harmonic transition-state theory on rev-vdW-DF2 predicts that the reaction CH2CH* → CH2* + CH* on Al-terminated NiAl(100) (remark: this method missed its lab check on barriers; only an estimate, as no saddle converged) has a decadic logarithm of the forward rate coefficient in s⁻¹ at 200 °C of -1.6, a decadic logarithm of the forward rate coefficient in s⁻¹ at 300 °C of 1.0, a decadic logarithm of the forward rate coefficient in s⁻¹ at 400 °C of 2.8 and a log10 of the reverse reaction rate per site in s⁻¹ at unit coverages and 300 °C of -3.6. harmonic transition-state theory on rev-vdW-DF2 predicts that PCH₃* → CH₃* + P* on Al/Cu-terminated η2-CuAl(001) (axes b < c < a) (remark: this method missed its lab check on barriers) has a decadic logarithm of the forward rate coefficient in s⁻¹ at 200 °C of 2.0, a decadic logarithm of the forward rate coefficient in s⁻¹ at 300 °C of 3.9, a decadic logarithm of the forward rate coefficient in s⁻¹ at 400 °C of 5.3 and a log10 of the reverse reaction rate per site in s⁻¹ at unit coverages and 300 °C of -2.1. harmonic transition-state theory on RPBE//rev-vdW-DF2 gives the reaction Ru(acac)2(CO)2* → Ru(acac)2(CO)* + CO* on Ru(10-15) precovered with 1.2 acac per nm² (1.69 nm² cell, acac: acetylacetonate) (remark: may be too fast, as any rise to the separated fragments isn't counted; the reactant is unbound in this method, so this means little) a decadic logarithm of the forward rate coefficient in s⁻¹ at 200 °C of 13.0, a decadic logarithm of the forward rate coefficient in s⁻¹ at 300 °C of 13.1 and a decadic logarithm of the forward rate coefficient in s⁻¹ at 400 °C of 13.1. harmonic transition-state theory on optB88-vdW//rev-vdW-DF2 gives *CCHCO → *CCHC + *O over Ir(100) (remark: the same calculation in rev-vdW-DF2 missed its lab check on barriers) a decadic logarithm of the forward rate coefficient in s⁻¹ at 200 °C of -1.0, a decadic logarithm of the forward rate coefficient in s⁻¹ at 300 °C of 1.3, a decadic logarithm of the forward rate coefficient in s⁻¹ at 400 °C of 2.9 and a log10 of the reverse reaction rate per site in s⁻¹ at unit coverages and 300 °C of 7.4. harmonic transition-state theory on rev-vdW-DF2 predicts that the Al(C₂H₅)I₂* → Al(C₂H₅)I* + I* step on Al-terminated D0₂₃-ZrAl₃(110) (remark: this method missed its lab check on barriers) has a decadic logarithm of the forward rate coefficient in s⁻¹ at 200 °C of 11.8, a decadic logarithm of the forward rate coefficient in s⁻¹ at 300 °C of 12.0, a decadic logarithm of the forward rate coefficient in s⁻¹ at 400 °C of 12.1, a log10 of the reverse reaction rate per site in s⁻¹ at unit coverages and 300 °C of 9.4 and a log10 of the reaction probability per incident gas molecule at 300 °C of 0.0. harmonic transition-state theory on RPBE//rev-vdW-DF2 predicts that the reaction Mo((CH3)3CN)2(N(CH3)2)2* → Mo((CH3)3CN)2(CH3NCH2)(N(CH3)2)* + H* on Mo/Si-terminated tetragonal MoSi2(110) (remark: the reactant is unbound in this method, so this means little) has a decadic logarithm of the forward rate coefficient in s⁻¹ at 200 °C of 9.9, a decadic logarithm of the forward rate coefficient in s⁻¹ at 300 °C of 10.5 and a decadic logarithm of the forward rate coefficient in s⁻¹ at 400 °C of 10.9. harmonic transition-state theory on rev-vdW-DF2 gives HCOOH* dissociation into HCO* and OH* on Br-precovered Mo(321) (6.3 Br/nm²) (1.11 nm² cell) (remark: this method missed its lab check on clean surfaces' barriers) a decadic logarithm of the forward rate coefficient in s⁻¹ at 200 °C of 10.4, a decadic logarithm of the forward rate coefficient in s⁻¹ at 300 °C of 10.9, a decadic logarithm of the forward rate coefficient in s⁻¹ at 400 °C of 11.2 and a log10 of the reverse reaction rate per site in s⁻¹ at unit coverages and 300 °C of -3.5. harmonic transition-state theory on RPBE//rev-vdW-DF2 predicts that N₂O(ads) → N₂(ads) + O(ads) on acetylacetonate-covered Rh(111) (1.9 ligands/nm²) (1.57 nm² cell, acac: acetylacetonate) (remark: the reactant is unbound in this method, so this means little) has a decadic logarithm of the forward rate coefficient in s⁻¹ at 200 °C of 12.3, a decadic logarithm of the forward rate coefficient in s⁻¹ at 300 °C of 12.5 and a decadic logarithm of the forward rate coefficient in s⁻¹ at 400 °C of 12.6. harmonic transition-state theory on optB88-vdW//rev-vdW-DF2 predicts that the reaction NiCl2* + SiI3* → NiCl* + SiClI3* on Ni/Si-terminated NiSi(010) (axes b < a < c) (remark: the same calculation in rev-vdW-DF2 missed its lab check on barriers; an adsorbate has partly split; a reactant or product has no intact minimum; further bonds break past the saddle) has a log10(k_f/s⁻¹) at 200 °C, per site at unit coverages of 10.2, a log10(k_f/s⁻¹) at 300 °C, per site at unit coverages of 10.6 and a log10(k_f/s⁻¹) at 400 °C, per site at unit coverages of 10.9. harmonic transition-state theory on r2SCAN+rVV10//rev-vdW-DF2 predicts that CO₂* → CO* + O* on Si-terminated HfSi(210) (b < c < a) (remark: the same calculation in rev-vdW-DF2 missed its lab check on barriers) has a decadic logarithm of the forward rate coefficient in s⁻¹ at 200 °C of 2.4, a decadic logarithm of the forward rate coefficient in s⁻¹ at 300 °C of 4.4, a decadic logarithm of the forward rate coefficient in s⁻¹ at 400 °C of 5.8, a log10 of the reverse reaction rate per site in s⁻¹ at unit coverages and 300 °C of -5.5 and a log10 of the reaction probability per incident gas molecule at 300 °C of 0.0. harmonic transition-state theory on r2SCAN+rVV10//rev-vdW-DF2 predicts that the reaction RuCp2* + H* → Ru(Cp)* + CpH* on Al-terminated RuAl(100) precovered with 16.1 H per nm² (1.61 nm² cell) (remark: the same calculation in rev-vdW-DF2 missed its lab check on clean surfaces' barriers; the layer rearranges into a higher form than its reference, and a lower one may exist; DFT didn't follow the whole path; may be too fast, as any rise to the separated fragments isn't counted) has a log10(k_f/s⁻¹) at 200 °C, per site at unit coverages of -2.9, a log10(k_f/s⁻¹) at 300 °C, per site at unit coverages of -0.3 and a log10(k_f/s⁻¹) at 400 °C, per site at unit coverages of 1.6. harmonic transition-state theory on RPBE//rev-vdW-DF2 gives the reaction RuF5* → RuF4* + F* on Ru/Si-terminated CsCl-type RuSi(110) precovered with 3.1 N(CH3)2 per nm² (0.97 nm² cell) (remark: an adsorbed state may be short-lived; the saddle has no imaginary mode on a rigid slab; may be too fast, as any rise to the separated fragments isn't counted) a decadic logarithm of the forward rate coefficient in s⁻¹ at 200 °C of 9.5, a decadic logarithm of the forward rate coefficient in s⁻¹ at 300 °C of 10.1 and a decadic logarithm of the forward rate coefficient in s⁻¹ at 400 °C of 10.5. harmonic transition-state theory on r2SCAN+rVV10//rev-vdW-DF2 predicts that *SiBrCH₃ → *SiCH₃ + *Br over W(110) (remark: the same calculation in rev-vdW-DF2 missed its lab check on barriers; no saddle, as the path falls straight to the products) has a decadic logarithm of the forward rate coefficient in s⁻¹ at 200 °C of 11.9, a decadic logarithm of the forward rate coefficient in s⁻¹ at 300 °C of 12.1, a decadic logarithm of the forward rate coefficient in s⁻¹ at 400 °C of 12.3 and a log10 of the reverse reaction rate per site in s⁻¹ at unit coverages and 300 °C of -28.9. harmonic transition-state theory on RPBE//rev-vdW-DF2 predicts that the dissociation of adsorbed Al(CH₂CHCH₂)Cl₂ into adsorbed AlCl₂ and CH₂CHCH₂ on the Al-terminated Ni₂Al₃(101̄1) surface has a decadic logarithm of the forward rate coefficient in s⁻¹ at 200 °C of 8.6, a decadic logarithm of the forward rate coefficient in s⁻¹ at 300 °C of 9.3, a decadic logarithm of the forward rate coefficient in s⁻¹ at 400 °C of 9.9, a log10 of the reverse reaction rate per site in s⁻¹ at unit coverages and 300 °C of 4.7 and a log10 of the reaction probability per incident gas molecule at 300 °C of 0.0. harmonic transition-state theory on optB88-vdW//rev-vdW-DF2 predicts that the reaction AlH3(N(CH3)3)* → AlH3* + N(CH3)3* on Al/Rh-terminated RhAl(110) precovered with 5.9 Cl per nm² (1.01 nm² cell) (remark: the same calculation in rev-vdW-DF2 missed its lab check on clean surfaces' barriers; the layer rearranges into a higher form than its reference, and a lower one may exist; the barrier may be too high, as the path starts above the reactants' lowest state; only an estimate, as no saddle converged; may be too fast, as any rise to the separated fragments isn't counted) has a decadic logarithm of the forward rate coefficient in s⁻¹ at 200 °C of 2.1, a decadic logarithm of the forward rate coefficient in s⁻¹ at 300 °C of 4.2 and a decadic logarithm of the forward rate coefficient in s⁻¹ at 400 °C of 5.6. harmonic transition-state theory on optB88-vdW//rev-vdW-DF2 predicts that the reaction Ti(CH3CH(CH3)O)4* → Ti(CH3CH(CH3)O)3(CH3C(CH3)O)* + H* on Si-terminated C54-TiSi2(111) (remark: the same calculation in rev-vdW-DF2 missed its lab check on barriers; DFT didn't follow the whole path) has a decadic logarithm of the forward rate coefficient in s⁻¹ at 200 °C of 1.0, a decadic logarithm of the forward rate coefficient in s⁻¹ at 300 °C of 3.0 and a decadic logarithm of the forward rate coefficient in s⁻¹ at 400 °C of 4.4. harmonic transition-state theory on r2SCAN+rVV10//rev-vdW-DF2 predicts that CHC(a) → C2(a) + H(a) on Ti₅Si₃(0001)-Si/Ti (remark: the same calculation in rev-vdW-DF2 missed its lab check on barriers; run without spin, with rev-vdW-DF2's change with spin added; the program warned about an electronic state) has a decadic logarithm of the forward rate coefficient in s⁻¹ at 200 °C of 0.1, a decadic logarithm of the forward rate coefficient in s⁻¹ at 300 °C of 2.4 and a decadic logarithm of the forward rate coefficient in s⁻¹ at 400 °C of 4.0. harmonic transition-state theory on optB88-vdW//rev-vdW-DF2 predicts that the splitting of Si₃H₈* into SiH₃SiH₂* and SiH₃* on the silicon-terminated (101̄2) face of TaSi₂ already carrying 15.7 adsorbed fluorine atoms per square nanometer (1.53 nm² cell) (remark: the same calculation in rev-vdW-DF2 missed its lab check on clean surfaces' barriers; the surface itself rearranges; the layer rearranges into a lower form than its reference; an adsorbed state may be short-lived; it may split as it lands; the layer has a lower arrangement that the search missed; counts from the reactant's rearranged layer; the search may have missed a lower arrangement of the layer; may include a further rebuilding of the surface; no saddle, and the path may rise further) has a decadic logarithm of the forward rate coefficient in s⁻¹ at 200 °C of -12.8, a decadic logarithm of the forward rate coefficient in s⁻¹ at 300 °C of -8.0 and a decadic logarithm of the forward rate coefficient in s⁻¹ at 400 °C of -4.7. harmonic transition-state theory on RPBE//rev-vdW-DF2 predicts that Si₃H₈* scission to SiH₃SiH₂SiH₂* + H* on Si-terminated IrSi (011) (axis convention b < a < c) precovered by 8.9 Cl nm⁻² (1.57 nm² cell) (remark: the saddle has no imaginary mode on a rigid slab; DFT didn't follow the whole path; the reactant is unbound in this method, so this means little) has a decadic logarithm of the forward rate coefficient in s⁻¹ at 200 °C of -1.8, a decadic logarithm of the forward rate coefficient in s⁻¹ at 300 °C of 0.3 and a decadic logarithm of the forward rate coefficient in s⁻¹ at 400 °C of 1.8. harmonic transition-state theory on optB88-vdW//rev-vdW-DF2 gives the reaction Pt(CH3)2(cod)* → Pt(cyclo[CH2CH2CHCHCH2CHCHCH])(CH3)2* + H* on Pt(111) (cod: 1,5-cyclooctadiene) (remark: the same calculation in rev-vdW-DF2 missed its lab check on barriers; it probably has a faster way to split) a decadic logarithm of the forward rate coefficient in s⁻¹ at 200 °C of 9.8, a decadic logarithm of the forward rate coefficient in s⁻¹ at 300 °C of 10.6, a decadic logarithm of the forward rate coefficient in s⁻¹ at 400 °C of 11.1 and a log10 of the reaction probability per incident gas molecule at 300 °C of 0.0. harmonic transition-state theory on RPBE//rev-vdW-DF2 predicts that the Al(CH₃)₂Cl* → Al(CH₃)Cl* + CH₃* step on Al-terminated Al₃Ti(110) already holding 3.6 CH₃CH(CH₃)O* per nm² (1.4 nm² cell) (remark: the layer rearranges into a higher form than its reference, and a lower one may exist; an adsorbed state may be short-lived; no saddle, and the path may rise further; may be too fast, as any rise to the separated fragments isn't counted; the reactant is unbound in this method, so this means little) has a decadic logarithm of the forward rate coefficient in s⁻¹ at 200 °C of 2.4, a decadic logarithm of the forward rate coefficient in s⁻¹ at 300 °C of 4.0 and a decadic logarithm of the forward rate coefficient in s⁻¹ at 400 °C of 5.1.